crystal; symmetry; theory; result
monoclinic Br6S2Sn5; C2/m, monoclinic; r²SCAN+rVV10; "per-atom electron population of the occupied Sn(5s) states 1.9; mean energy of the filled tin 5s states measured from the valence band edge -5.25 eV; per-atom electron population of the occupied Sn(5p) states 1.5; per-atom electron population of the occupied S(3p) states 4.6; mean energy of the filled sulfur 3p states measured from the valence band edge -3.01 eV; per-atom electron population of the occupied Br(4p) states 5.4"
trigonal Ag10InMg6; P-31m, trigonal; r2SCAN; "avg. Bader vol. (Mg) 6.2 Å^3; avg. Bader vol. (Ag) 24.9 Å^3; avg. Bader vol. (In) 27.3 Å^3"